Compound  Space group  Case  Theory  Remark  Result  measured
CuSn4As3  P-6m2  -  DFT-PBEsol  -  volume per atom 23 Å³/atom  -
orthorhombic TaVN2  Pmm2, orthorhombic  -  DFT (r2SCAN)  -  density ρ 11.05 g/cm3; nearest-neighbor distance averaged over all atoms 2.140 angstrom; length of lattice vector a 2.781 angstrom; length of lattice vector b 2.862 angstrom; unit-cell parameter c 4.908 angstrom; ⟨d⟩ from the Ta site to its 6 NNs 2.171 angstrom  -
Mg2Zn3O5  I-4m2  at 12 GPa  DFT-PBE  -  length of lattice vector a 3.210 angstrom; unit-cell parameter c 21.98 angstrom; density ρ 4.760 g/cm3; nearest-neighbor distance averaged over all atoms 1.940 angstrom; minimum distance from Mg to its nearest neighbors 1.929 angstrom; first-shell Mg bond distance (max.) 1.929 angstrom  -
WPCl  -  sheet, under an in-plane biaxial strain of +4%  rSCAN  doubtful  electron affinity χ 5.7 eV  -
trigonal lanthanum lutetium oxide  P3m1, trigonal  (0001) in-plane biaxial strain of +1.2%  DFT-PBE  -  volume per atom 15 Å³/atom  -
zinc blende cadmium(II) selenide  -  applied [001]–[110] shear of +0.75%  TPSS  -  strain energy E_s 0.111 meV atom⁻¹; shear component of the stress tensor 0.161 GPa  -
Sn4S5Se3  R3m  +0.8% biaxial strain in the (0001) plane  DFT-PBE  doubtful  hole effective mass m_h* harmonically averaged over directions 0.968 m_e  -
8H-carborundum  -  -1.5% axial strain in the [0001] direction  DFT (r2SCAN)  -  electron band mass 0.38 m_e  unstrained SiC (phase not stated): electron mass 0.6 m_e